Simulation summary

BH2(ads) on (CH3)3CN-precovered Mo(110) with a (CH3)3CN areal density of 1.7 × 10^14 cm⁻², surface cell area 1.75 nm² by rev-vdW-DF2 (remark: this method missed its lab check on clean surfaces; the clean surface's cell may differ in width) => change in E_ads with respect to the pristine surface (positive = less strongly bound) -0.09 eV